Calculated properties

Task: estimate the r²SCAN+rVV10 result for Ge₃STe₄Y₈ (space group R3̄m, no. 166).
Answer: plasma energy 3.27 eV, √⟨v_F²⟩ 6.39 ×10⁵ m/s, ρ_0λ product 29.9 ×10⁻¹⁶ Ω m², minimum unscreened plasma frequency 2.94 eV, maximum plasma frequency 3.42 eV and ρλ along the most favorable axis 27.9 ×10⁻¹⁶ Ω m²

Task: estimate the r²SCAN result for Ag₄Ca₂Zn₅ (space group Fmmm, no. 69).
Answer: plasma energy 5.24 eV, √⟨v_F²⟩ 6.62 ×10⁵ m/s, ρ_0λ product 12.9 ×10⁻¹⁶ Ω m², minimum unscreened plasma frequency 4.96 eV, maximum plasma frequency 5.51 eV and ρλ along the most favorable axis 11.3 ×10⁻¹⁶ Ω m²

Q: What does r²SCAN+rVV10 give for TcOCl2 (space group C2/m)?
A: The plasma energy is 3.62 eV, the √⟨v_F²⟩ is 4.98 ×10⁵ m/s, the ρ_0λ product is 19.5 ×10⁻¹⁶ Ω m², the minimum unscreened plasma frequency is 0.19 eV, the maximum plasma frequency is 6.24 eV and the ρλ along the most favorable axis is 6.59 ×10⁻¹⁶ Ω m².

Q: What does r²SCAN give for Ge₂Hf₂NbV (space group Immm, no. 71)?
A: The plasma energy is 4.06 eV, the √⟨v_F²⟩ is 5.09 ×10⁵ m/s, the ρ_0λ product is 16.0 ×10⁻¹⁶ Ω m², the minimum unscreened plasma frequency is 3.44 eV, the maximum plasma frequency is 4.47 eV and the ρλ along the most favorable axis is 13.8 ×10⁻¹⁶ Ω m².

Task: estimate the r²SCAN result for MoPRu (space group P6̄2m, no. 189).
Answer: plasma energy 2.18 eV, √⟨v_F²⟩ 2.05 ×10⁵ m/s, ρ_0λ product 23.3 ×10⁻¹⁶ Ω m², minimum unscreened plasma frequency 1.93 eV, maximum plasma frequency 2.29 eV and ρλ along the most favorable axis 21.7 ×10⁻¹⁶ Ω m²

Task: estimate the r²SCAN result for PdZn₂Zr (space group Pmmn, no. 59).
Answer: plasma energy 3.45 eV, √⟨v_F²⟩ 5.17 ×10⁵ m/s, ρ_0λ product 22.3 ×10⁻¹⁶ Ω m², minimum unscreened plasma frequency 2.80 eV, maximum plasma frequency 3.96 eV and ρλ along the most favorable axis 18.0 ×10⁻¹⁶ Ω m²

Task: estimate the r²SCAN result for Bi₂MgPd₉ (space group P4/mmm, no. 123).
Answer: plasma energy 2.24 eV, √⟨v_F²⟩ 4.03 ×10⁵ m/s, ρ_0λ product 44.6 ×10⁻¹⁶ Ω m², minimum unscreened plasma frequency 2.19 eV, maximum plasma frequency 2.33 eV and ρλ along the most favorable axis 41.9 ×10⁻¹⁶ Ω m²

Task: estimate the r²SCAN result for Ta₅W₁₁ (space group Pm, no. 6).
Answer: plasma energy 6.34 eV, √⟨v_F²⟩ 8.37 ×10⁵ m/s, ρ_0λ product 10.9 ×10⁻¹⁶ Ω m², minimum unscreened plasma frequency 6.29 eV, maximum plasma frequency 6.39 eV and ρλ along the most favorable axis 10.8 ×10⁻¹⁶ Ω m²

Q: What does r²SCAN give for AsBiP₂Zr₄ (space group P6̄m2, no. 187)?
A: The plasma energy is 2.38 eV, the √⟨v_F²⟩ is 4.31 ×10⁵ m/s, the ρ_0λ product is 40.8 ×10⁻¹⁶ Ω m², the minimum unscreened plasma frequency is 1.78 eV, the maximum plasma frequency is 2.63 eV and the ρλ along the most favorable axis is 34.0 ×10⁻¹⁶ Ω m².

Q: What does r²SCAN give for HfY₇ (space group Fm3̄m, no. 225)?
A: The plasma energy is 1.91 eV, the √⟨v_F²⟩ is 1.84 ×10⁵ m/s and the ρ_0λ product is 27.3 ×10⁻¹⁶ Ω m².

Task: estimate the r²SCAN+rVV10 result for Y3PTe2 (space group C2/m).
Answer: plasma energy 3.43 eV, √⟨v_F²⟩ 5.41 ×10⁵ m/s, ρ_0λ product 23.4 ×10⁻¹⁶ Ω m², minimum unscreened plasma frequency 2.56 eV, maximum plasma frequency 3.84 eV and ρλ along the most favorable axis 18.8 ×10⁻¹⁶ Ω m²

Task: estimate the r²SCAN result for Au₂Si₄Y₃Zn₂ (space group Immm, no. 71).
Answer: plasma energy 3.47 eV, √⟨v_F²⟩ 4.83 ×10⁵ m/s, ρ_0λ product 21.4 ×10⁻¹⁶ Ω m², minimum unscreened plasma frequency 2.44 eV, maximum plasma frequency 3.99 eV and ρλ along the most favorable axis 17.0 ×10⁻¹⁶ Ω m²